DFT results

a (010)-oriented Rb₂CuTaSe₄ surface (space group Fddd) (film thickness 10.4 Å) was studied in DFT-PBEsol, where its E_vac − E_VBM equals 4.4 eV.
Within OFR2, a (001)-oriented zinc tantalate surface (space group P4₂/mnm) (film thickness 13.7 Å) is found to have an E_vac − E_VBM of 7.1 eV.
Within HLE17, a two-dimensional (2D) nanosheet of aluminium chloride (space group R-3) (N = 2 layers) is found to have an E_vac − E_VBM of 9.8 eV.
Within DFT-HSE06, a (010)-oriented CsRbTlSb surface (space group Imm2) (film thickness 6.2 Å) is found to have an E_vac − E_VBM of 1.6 eV.
Ga replacing B in a sheet of boron monoselenide (1 of 32 replaced) was studied in HISS, where its E_vac − E_VBM equals 6.5 eV.
A sheet of Mg2Al2S2Se3 (space group P-3m1) (2 layers) was studied in rVV10, where its E_vac − E_VBM equals 4.9 eV.
Within optB88-vdW, a two-dimensional (2D) nanosheet of Ti₂PdS₆ (space group P-1) (N = 3 layers) is found to have an E_vac − E_VBM of 5.6 eV.
Within mBEEF, the (110) surface of Cs2NaFeCl6 double perovskite (space group Fm-3m) (14.5 Å film) is found to have an E_vac − E_VBM of 7.0 eV.
a (001)-oriented Ca₃InN₃ surface (space group Cmcm) (film thickness 10.0 Å) was studied in r2SCAN+rVV10, where its E_vac − E_VBM equals 3.7 eV.
A two-dimensional (2D) nanosheet of zirconium trisulfide (space group P2₁/m) (N = 2 layers) was studied in rVV10, where its E_vac − E_VBM equals 6.1 eV.
Within HISS, a (100)-oriented Cd₅S₃Te₂ surface (space group Imm2) (film thickness 8.6 Å) is found to have an E_vac − E_VBM of 6.5 eV.
Within DFT-r2SCAN, the (100) surface of Zr2TiO6 (space group P42/mnm) (9.5 Å film) is found to have an E_vac − E_VBM of 7.8 eV.
The (110) surface of Ba2FeBiO6 (space group Fm-3m) (8.7 Å film) was studied in DFT-PBEsol (remark: not the ground state), where its E_vac − E_VBM equals 4.7 eV.
The (100) surface of Bi2Se3 (space group P21/m) (7.2 Å film) was studied in mBEEF, where its E_vac − E_VBM equals 6.0 eV.
Within optB88-vdW, the (111) surface of PdTl2Cl6 (space group Fm-3m) (11.2 Å film) is found to have an E_vac − E_VBM of 7.2 eV.
The (11-20) surface of PbCdSnS3 (space group P3m1) (6.0 Å film) was studied in sX-LDA, where its E_vac − E_VBM equals 5.2 eV.
Within optB86b-vdW, a (100)-oriented Al₅P₂AsSb₂ surface (space group Imm2) (film thickness 8.2 Å) is found to have an E_vac − E_VBM of 5.4 eV.
Within HISS, a (101)-oriented La₃Ta₂N₆ surface (space group I4/mmm) (film thickness 7.9 Å) is found to have an E_vac − E_VBM of 2.2 eV.
Within DFT (LDA), a (010)-oriented TlInF₃ surface (space group C2/m) (film thickness 4.4 Å) is found to have an E_vac − E_VBM of 6.7 eV.
a (10-10)-oriented strontium nickelate surface (space group P6₃mc) (film thickness 13.9 Å) was studied in DFT-HSE06, where its E_vac − E_VBM equals 5.4 eV.
Within HISS, the (100) surface of CsGdTe4 (space group P4/nbm) (6.8 Å film) is found to have an E_vac − E_VBM of 5.4 eV.
Within HSEsol, a (010)-oriented BaMo₂F₈ surface (space group Immm) (film thickness 4.2 Å) (remark: not the ground state) is found to have an E_vac − E_VBM of 6.3 eV.
Within DFT-PBEsol, a (110) surface slab of In₂PSb (thickness t ≈ 9 Å) is found to have an E_vac − E_VBM of 4.9 eV.
Within DFT-PBEsol, the (110) surface of SrYAgSSe2 (space group Cmcm) (7.8 Å film) is found to have an E_vac − E_VBM of 5.1 eV.